Task: estimate the r²SCAN result for an O atom (bonded to 3 In and 1 Ga; 3.94 Å from the defect) at interstitial H (charge +1; as a hydroxyl; nearest metals Ga at 2.3 Å, In at 2.5 Å, In at 2.8 Å, In at 3.1 Å and Zn at 3.2 Å) in amorphous InGaZnO4 cooled from the melt at 3 K/ps (remark: not checked against measurements; a learned potential made the glass; without the cell's charged background, about 0.2 eV higher per unit of positive charge; with the core hole its sign may differ).
Answer: initial-state O 1s core-level binding energy shift relative to the O average in the defect-free film -0.16 eV and O 1s binding energy shift in the initial-state approximation, relative to the same atom without the defect 0.08 eV